Calculated properties

Compound, Symmetry, System, Functional, Remark, Result
Mg2SnSiN4, Pc, "neutral Mg interstitial, 32-atom cell, from the pure elements", BLYP, doubtful: it includes the strain energy of another functional's geometry, formation energy E_f 3.7 eV
Cd4HgS5 (11-20) surface, "R3m, rhombohedral", 4.2-Å-thick slab, DFT-LDA, -, calculated bandgap 1.8 eV
HfTiO4, I-4m2, -, DFT-LDA, doubtful, cell length a 3.850 angstrom; c-axis lattice parameter 9.955 angstrom
WMo2S2Se4, -, nanosheet, DFT-LDA, -, valence band maximum below the vacuum level 5.8 eV